{"compound": "wurtzite GaSb(10-10) slab", "space_group": "P63mc, no. 186", "system": "top layer GaSb, then GaSb", "method": "r²SCAN+rVV10", "directionally averaged tensile surface stress [N/m]": 0.4}
{"compound": "ZrHf3O8", "space_group": "P1, no. 1", "system": "neutral Zr monovacancy, Zr-rich chemical potentials", "method": "r2SCAN", "E_f [eV]": 15.83}